tetragonal La3Zn2 (I4/mmm), Gd-for-La substitution (13-fold site), site fraction 1/15
functional: r2SCAN meta-GGA
remark: doubtful: the cells may be in different spin or electronic states, so their differences needn't come from the stated change
substitution energy E_sub: -0.1 eV

ScAlO3 perovskite (Pnma), As-for-Sc substitution, site fraction 1/8
functional: GGA-PBEsol
substitution energy E_sub: 6.9 eV

Sr2SnO4 (P42/ncm), Ge substituting for Sn, 1 in 4
functional: HSE06 hybrid DFT
remark: doubtful: this method may have relaxed the cell to another structure than the given one
substitution energy E_sub: -0.2 eV

cubic MnCo2Sn (Fm-3m), Rh-for-Co substitution, site fraction 1/16
functional: GGA-PBEsol
substitution energy E_sub: -0.4 eV

rhombohedral GaAl7As4Sb4 (R3m), S-for-Sb substitution (site 2 of 4), site fraction 1/12
functional: vdW-DF-cx
remark: doubtful: it includes the strain energy of another functional's geometry
substitution energy E_sub: -0.3 eV

trigonal Hf3ZrN2 (P-3m1), Mo-for-Zr substitution, site fraction 1/6
functional: BEEF-vdW
substitution energy E_sub: 1.3 eV

SrRu2BGe2 (P4/mmm), K substituting for Sr, 1 in 4
functional: PET-MAD-S 1.6 (machine-learned potential)
substitution energy E_sub: 1.8 eV

hexagonal SrRh6Sb3As (P-6m2), Ni-for-Rh substitution (11-fold site), site fraction 1/18
functional: GGA-PBEsol
substitution energy E_sub: 0.7 eV

trigonal Pt2Al3 (P-3m1), Ti-for-Pt substitution, site fraction 1/18
functional: optB88-vdW
remark: doubtful: it includes the strain energy of another functional's geometry
substitution energy E_sub: 3.6 eV

Mg4SeTe3 (R3m), As substituting for Se, 1 in 4
functional: AM05
remark: doubtful: it includes the strain energy of another functional's geometry
substitution energy E_sub: 2.8 eV

trigonal Hf3S4Te2 (P3m1), Zr-for-Hf substitution (site 2 of 3), site fraction 1/12
functional: r²SCAN+D3(BJ)
substitution energy E_sub: 0.0 eV

A15 Mo3Ir, Sc-for-Ir substitution, site fraction 1/8
functional: GGA-PBEsol
substitution energy E_sub: 1.0 eV

rock-salt CdO, W-for-Cd substitution, site fraction 1/16
functional: HSE06 hybrid DFT
substitution energy E_sub: 1.2 eV

tetragonal RhCu8 (I4/mmm), Pt-for-Cu substitution (next to 10 Cu and 2 Rh), site fraction 1/24
functional: GGA-PBEsol
substitution energy E_sub: -0.3 eV

tetragonal VMo7 (P4/mmm), Cr-for-vanadium substitution, site fraction 1/4
functional: r2SCAN meta-GGA
substitution energy E_sub: 1.1 eV

cubic MoO2 (Fm-3m), P-for-O substitution, site fraction 1/32
functional: DFT-LDA
remark: doubtful: it includes the strain energy of another functional's geometry
substitution energy E_sub: 7.5 eV